β-Si₃N₄(0001) surface terminated with 6.0 NH₂ and 6.0 NH per nm², band of the antisymmetric N-H stretch of weakly hydrogen-bonded NH2 bonded to Si (one mode per cell) at the reacting site after the step N-H* + N-Hf(NH2)3* → (N)2Hf(NH2)2* + NH3 (earlier: HfCl4 binds at N-H and loses Cl as HCl, then NH3 replaces the grafted group's Cl with NH2, releasing HCl (three times)), in-plane cell area of 1.5 nm² by PBEsol (remark: such values missed their lab check in r2SCAN+rVV10; the product may have lower forms) → harmonic vibrational wavenumber ν̃ 3524 cm^-1
MoBr₃ on the Si-terminated (110) surface of Mo₅Si₃ by optB88-vdW//rev-vdW-DF2 (remark: the same calculation in rev-vdW-DF2 missed its lab check on binding energies) → harmonic ΔG_ads at 200 °C, 10 Pa -3.60 eV, harmonic ΔG_ads at 300 °C, 10 Pa -3.30 eV, harmonic ΔG_ads at 400 °C, 10 Pa -3.00 eV
the reaction N2O* → N2* + O* on Mo(110) precovered with 4.5 N(CH3)2 per nm², 1.12 nm² cell by harmonic transition-state theory on RPBE//rev-vdW-DF2 (remark: the barrier may be far too high, as the path may not begin at the reactant's lowest pose; the barrier may be far too high, as the top wasn't joined to the reactant; any barrier to entering the layer is left out; no saddle, as the path falls straight to the products) → base-10 logarithm of the reaction probability per incident gas molecule at 300 °C, if not blocked by the layer -0.5
amorphous Ga-Zn oxide (Ga:Zn = 1:2), O atom (bonded to 2 Ga and 2 Zn; 2.49 Å from the defect) at an O vacancy holding one H (charge -1; as H on metal; the missing O was bonded to 1 Ga and 3 Zn; nearest metals Ga at 1.7 Å, Zn at 1.9 Å, Zn at 2.1 Å, Zn at 2.3 Å and Ga at 3.5 Å) by HSE06 on r²SCAN geometries (remark: such values missed their lab check; a learned potential made the glass; metals trap two of the electrons, and in HSE06 such forms are almost never as stable as charge +1; the sign means little, as η is near 1) → ¹⁷O quadrupole coupling C_Q (eQV_zz/h) 2.19 MHz
hexagonal rhenium (space group P6₃/mmc), free-standing [21̄1̄0] NW (diameter 0.45 nm), periodic cell containing 3 atoms by r2SCAN (remark: magnetic here, unlike the bulk, perhaps spuriously; functionals differ widely on its moments; another spin state competes) → largest local magnetic moment on any atom 0.28 Bohr magnetons, minimum local magnetic moment (negative if antiparallel to the largest) 0.04 Bohr magnetons, signed sum of atomic magnetic moments in the 3-atom cell 0.36 Bohr magnetons
monoclinic HfO2(010) between W(110) electrodes with 5.6 more O per nm², Hf atom (bonded to 6 O at 1.96 to 2.61 Å; 2.8 Å from the defect's centre; 2.8 Å into the monoclinic HfO2(010) from the electrode's outer plane) at an O vacancy (3.9 Å into the monoclinic HfO2(010) from the electrode's outer plane) in a stack by LAK ΔSCF on r²SCAN geometries (remark: atoms' shifts narrowly missed their lab check; one small model of the interface; includes a wider rearrangement of the stack; without the defect, a final state screened by an electron from the metal, up to 1 eV under the poorly screened one; a final state screened by an electron from the metal, up to 1 eV under the poorly screened one; the frozen core made Hf's shifts 21% too large in test molecules) → XPS binding-energy shift of Hf 4f from the same atom's defect-free value -1.11 eV
PtSe₂ monolayer on a polar CuBiP₂S₆ monolayer, √3×√3 PtSe₂ on the Cu side of the 1×1 polar layer, rotated 30°, polar layer strained to match and polarized toward the interface by r²SCAN+rVV10 (remark: not checked against measurements) → interlayer binding energy per unit area 17.86 meV/Å², d_int (distance between the layers' facing atomic planes) 3.050 angstrom, ΔV (vacuum above minus vacuum below) 0.261 V, electron transfer to PtSe₂ from the polar layer 2.51 ×10¹² cm⁻²
hydroxylated (1̄11) face of monoclinic-phase HfO₂ with singly coordinated OH at 2.3 nm⁻² and bridging OH at 2.3 nm⁻², band of the skeletal bend at C bonded to two C and N (mixed with the skeletal bend at CH bonded to two C; skeletal bend at Hf bonded to N and six O; the 3rd highest in wavenumber of 3 such; one mode per cell) at the reacting site after the step OH* + aniline → NHPh* + H2O, in-plane cell area of 1.3 nm² by PBEsol (remark: such values missed their lab check in r2SCAN+rVV10; the product may have lower forms) → harmonic vibrational wavenumber ν̃ 475 cm^-1
H-doped Au Σ5 (310)[001] symmetric tilt grain boundary (fcc), 1 solute atom per 0.54 nm² by PBEsol (remark: the same calculation in r2SCAN missed its lab check) → lowest segregation energy, referenced to an interstitial site in bulk Au (negative values favour segregation) -0.38 eV
amorphous In-Ga-Zn oxide (In:Ga:Zn = 2:1:2), O atom (neighbours Ga at 1.88 Å (which has 5 O), Zn at 2.04 Å (4 O), In at 2.18 Å (4 O), In at 2.25 Å (6 O); 2.43 Å from the defect) at an O vacancy (charge +2; the missing O was bonded to 2 In and 1 Zn; nearest metals In at 1.7 Å, In at 2.4 Å, Zn at 2.8 Å, Ga at 3.1 Å and Zn at 3.5 Å), 1 eV broadening, energy scale calibrated to ZnO's measured peak by r²SCAN with a full core hole (remark: not checked against measurements; a learned potential made the glass) → O K-edge absorption cross section at the 1st of 2 peaks 1.13 Mb, O K-edge XAS peak cross-section (peak 2 of 2) 1.08 Mb
SiH₂CH₃ at the Si-terminated (111) surface of CoSi₂ precovered by 0.7 iPr-dad per nm², 1.49 nm² cell, iPr-dad: 1,4-diisopropyl-1,4-diazabutadiene by RPBE//rev-vdW-DF2 (remark: the same calculation in rev-vdW-DF2 missed its lab check on clean surfaces; the clean surface's cell may differ in width) → adsorption energy relative to that on the clean surface (positive = destabilized) 0.05 eV
SiMe2(NMe2)2 adsorbed on hydroxylated bixbyite In2O3(111), with 3.4 bridging OH per nm², coverage 0.56 per nm², intact by r²SCAN+rVV10 → smallest H-acceptor separation among surface-donated O-H···N hydrogen bonds 1.75 angstrom, largest Si-N bond length change, adsorbed minus free molecule 0.042 angstrom, largest C-N bond length change, adsorbed minus free molecule 0.025 angstrom, largest Si-C bond length change, adsorbed minus free molecule -0.018 angstrom
amorphous HfO₂ sandwiched between Ti₃AlC(001) electrodes, added Al atom (bonded to 4 O at 1.74 to 1.81 Å; 2.9 Å into the amorphous HfO2 from the electrode's outer plane) at Al on Hf's site (2.9 Å into the amorphous HfO2 from the electrode's outer plane) in a stack by r²SCAN ΔSCF (remark: atoms' shifts narrowly missed their lab check; one small model of the interface; includes a wider rearrangement of the stack; the stack's own moments are left out; the frozen core made Al's shifts 12% off in test molecules) → Al 2p core-electron binding energy (CEBE) minus its mean inside the electrode without the defect 3.47 eV
surface reaction Ta(CH₃)₃Cl₂_ad → Ta(CH₃)₃Cl_ad + Cl_ad on Al-terminated Al₃Ta(110) in the presence of 17.9 coadsorbed Ta per nm², in-plane cell area 1.4 nm² by RPBE//rev-vdW-DF2 (remark: it may split as it lands) → activation barrier relative to the adsorbed reactant 0.12 eV
orthorhombic molybdenum mononitride (space group Pnma), Bᵢ, B pushes one N aside and takes its lattice position, B₂H₆/H₂ atmosphere at 1 bar of each gas, barring compound formation by r2SCAN (remark: not checked against measurements; the defect's cell may have distorted, which slightly raises its energy) → log10 of the boron solubility (atoms per host atom) at 100 °C -40.1, log10 of the boron solubility (atoms per host atom) at 400 °C -20.0, log10 of the boron solubility (atoms per host atom) at 800 °C -10.5
loss of one Br atom from adsorbed Hf(NH₃)Br to the Hf/N-terminated HfN(100) surface, leaving Hf(NH₃)* and Br* by r²SCAN+rVV10//rev-vdW-DF2 (remark: the same calculation in rev-vdW-DF2 missed its lab check; the top lies below the separated reactants or products) → activation barrier relative to the adsorbed reactant 0.49 eV
aqueous conversion of [Ca(C2H3O2)(OH)(H2O)4] (distorted capped octahedral, singlet, ligand bound by 2 carboxyl O) to [Ca(C2H3O2)(OH)(H2O)5] (capped trigonal prismatic, singlet, ligand bound by 1 carboxyl O), balanced by liquid water; ligand, in any protonation state: acetate by PBE0-D3(BJ)/SMD//B3LYP-D4 with no outer waters (remark: not checked against measurements) → change in standard Gibbs free energy at 25 °C 2.5 kJ/mol
α-calcium fluoride, Ar diffusing interstitially, path: the lowest for long-range travel, charge 0 by HSE06 (remark: not checked against measurements) → lowest eigenvalue of the saddle-point elastic dipole tensor relative to the orientation-averaged ground state (positive for lattice expansion) -3.0 eV, ΔP2 (ΔP1 ≤ ΔP2 ≤ ΔP3), principal values of the saddle-point elastic dipole minus the orientation-averaged ground-state dipole, positive = expansive 1.6 eV, largest principal value of the saddle-point elastic dipole tensor relative to the orientationally averaged ground-state dipole tensor (positive for lattice expansion) 7.2 eV
orthorhombic titanium monosilicide (space group Pnma), solute Os atoms, Δμi ≤ 0 and vacancy E_f ≥ 0 as the only bounds on the rich limits, no limits from other compounds by r2SCAN (remark: not checked against measurements) → equilibrium activation energy for diffusion by the interstitial mechanism, relative to its most stable site (Ti-rich limit) 5.62 eV, equilibrium activation energy for diffusion by the interstitial mechanism, relative to its most stable site (Si-rich limit) 5.18 eV
hydroxylated α-cristobalite SiO₂(101) (single silanols, 4.9 OH/nm²), Mg atom (in C5H5MgO3; bonded to C, and to 4 O of the surface) of the adsorbed product of the step O-Mg(C5H5)* + O3 → O-Mg(C5H5O3)* (earlier: MgCp2 binds at O-H and loses Cp as CpH), areal coverage of 0.61 per square nanometer by HSE06 ΔSCF on r²SCAN+rVV10 geometries (remark: its lab check passed, but had no case like this; its calibration, in a metal, may not carry over; the product may have lower forms) → Mg 2p3/2 core ionization energy (relative to the vacuum level of the surface with no adsorbate, calibrated using one experimental peak) 56.01 eV
anatase TiO2 (space group I41/amd), N on O's site next to Y on Ti's site, charge +1, spin 1/2, about Cs symmetry, nucleus: Ti with 5 O at 1.79 to 2.03 Å and 1 N at 2.13 Å, 2.13 Å from the atom with the most spin by HSE06 → principal titanium-47 hyperfine parameter closest to zero 1.79 MHz, intermediate-magnitude principal value of the ⁴⁷Ti hyperfine tensor 1.96 MHz, principal titanium-47 hyperfine parameter of greatest magnitude 2.55 MHz, core-polarization (CP) term of the ⁴⁷Ti contact hyperfine interaction -0.44 MHz
amorphous In-Ga-O with In:Ga = 3:1, H atom (neighbours Ga at 1.88 Å (which has 5 O), In at 1.92 Å (4 O), In at 2.25 Å (5 O); nearest O at 2.47 and 2.48 Å) at an O vacancy holding one H (charge -1; as H on metal; the missing O was bonded to 3 In and 1 Ga; nearest metals In at 1.9 Å, In at 2.0 Å, Ga at 2.1 Å, In at 2.7 Å and Ga at 3.7 Å) by LAK on r²SCAN geometries (remark: such values missed their lab check, which had only other elements; a learned potential made the glass; it may ionize in a larger cell; metals trap two of the electrons, and in HSE06 such forms are almost never as stable as charge +1) → nuclear quadrupole coupling constant C_Q of ²H 0.050 MHz, ηQ 0.37
O-covered Ir(111) at a coverage of 5.2 O atoms/nm², starting from the clean surface, reaction O(g) → O(surface), surface area of 0.76 nm² per cell by r²SCAN+rVV10 (remark: this method missed its lab check) → mean reaction energy between zero coverage and this coverage -4.73 eV
bare ZrN(100), ordered monolayer of the thiol C6H6S (R-SH → RS* + ½ H2, R = phenyl), 3.18 molecules per nm², 1 per cell by optB88-vdW on rev-vdW-DF2 geometries (remark: not checked against measurements; noisy by about 0.05 eV) → work function of the surface without the monolayer 2.70 eV
monoclinic zirconium oxide (space group P2₁/c), Cl_O-Sr_Zr, charge -2, spin 1/2, on the O site with 3 Zr at a mean 2.09 Å, about C1 symmetry, nucleus: Zr with 6 O at 2.03 to 2.30 Å and 1 Cl at 2.49 Å, with the most spin by PBEsol on HSE06 geometries (remark: hardly checked against measurements for such a metal; the orbital term is left out, and may be large; the isotropic part lacks core polarization) → Zr-91 spin-dipolar hyperfine constant A_dip (A∥ = A_iso + 2A_dip) 8.64 MHz
wurtzite GaN with Zn on 16.7% of the cation sites and Si on 16.7% of the cation sites, (0001) film at 0% biaxial strain, one quasi-random Ga32Zn8Si8N48 cell, lowest unconstrained path found for polarization reversal in 48 formula units by r²SCAN+rVV10 → saddle-point volume per cation site 22.42 Å3, c/a ratio at the saddle point 1.659, calculated band-gap energy (at the transition state) 1.76 eV
one Rh atom on a free-standing octahedral (1T) ZrS₂ monolayer missing one S atom from the upper face and a nearest S atom from the lower face by rev-vdW-DF2 on r²SCAN+rVV10 geometries (remark: not checked against measurements; the empty opening is metastable; assumes that the spin changes freely; leaving the opening costs more) → energy barrier for passing through the monolayer from its lowest-energy site 1.08 eV
tetragonal copper dialuminide (space group I4/mcm), random distribution of Ge on the Al sublattice, 2.9 defects per 100 lattice sites, i.e. 4% of the Al sublattice by PBEsol → closest Ge···Ge contact 3.27 angstrom, minimum Ge–Cu nearest-neighbor distance 2.54 angstrom, minimum Ge–Al nearest-neighbor distance 2.59 angstrom, closest Cu···Cu contact 2.40 angstrom, minimum Cu–Al nearest-neighbor distance 2.51 angstrom, closest Al···Al contact 2.68 angstrom
SiH₂Cl₂ adsorbate on the silicon-terminated (110) face of Mo₃Si already covered by 8.9 additional silicon atoms per square nanometer, in-plane cell area 1.35 nm² by rev-vdW-DF2 (remark: this method missed its lab check on clean surfaces; an adsorbed state may be short-lived; it binds differently on the clean surface) → adsorption energy relative to that on the clean surface (positive = destabilized) 1.12 eV
aqueous conversion of [Sr(SO4)(OH)(H2O)5]⁻ (capped trigonal prismatic, singlet, ligand bound by 1 sulfuryl O) to [Sr(SO4)(OH)(H2O)4]⁻ (capped trigonal prismatic, singlet, ligand bound by 2 sulfuryl O), balanced by liquid water; ligand, in any protonation state: sulfate by ωB97M-V/SMD//B3LYP-D4 with no outer waters (remark: not checked against measurements) → change in standard Gibbs free energy at 25 °C -0.6 kJ/mol
cubic AlSc (space group Pm3̄m), sulfur trapped by the aluminum vacancy, S coordinated by 1 Al and 4 Sc by r2SCAN → ħω_min of the three S normal modes (frozen host) 28 meV, intermediate ħω of the three localized S modes in a rigid host lattice 42 meV, highest vibrational mode energy ħω of S (host atoms fixed) 42 meV
initially bare cubic TaN(100), then modified (added O: 10.4 per nm²), recoil ejection of O from the surface, outermost O atom with 2 O-Ta bonds to the surface, 9.677 eV recoil along the outward surface normal, 0.77 nm² cell, 0 K, single trajectory by r²SCAN molecular dynamics → peak pull-back force F_max(O) 6.31 eV/Å, vertical rise Δz of O at maximum force 0.80 angstrom, outgoing angle θ_out measured from the normal as the O gets clear of the surface 33 deg, E_kin,∥(O) on clearing the surface 0.25 eV, kinetic energy in the slab upon escape of the oxygen atom 0.12 eV, Δr_max of the slab atoms as the ejected O comes clear 0.11 angstrom